Calculations on the reaction MoO2(acac)2* → MoO2(CH3C(O)CC(CH3)O)(acac)* + H* on Mo(110) precovered with 1.1 acac per nm² (1.75 nm² cell, acac: acetylacetonate) with rev-vdW-DF2 (remark: this method missed its lab check on clean surfaces' barriers; the barrier may be far too high, as the path may not begin at the reactant's lowest pose; the search may have missed a lower arrangement of the layer; the clean surface's value is doubtful) yield a coverage-induced shift of the transition-state energy from its clean-surface value, both relative to the gas phase of 0.04 eV.

Calculations on the reaction HCOOH* → CHOH* + O* on Ir(111) precovered with 1.9 (MeCp) per nm² (1.61 nm² cell) with r²SCAN+rVV10//rev-vdW-DF2 (remark: the same calculation in rev-vdW-DF2 missed its lab check on clean surfaces' barriers; the clean surface's cell may differ in width) yield a coverage-induced shift of the transition-state energy from its clean-surface value, both relative to the gas phase of -0.05 eV.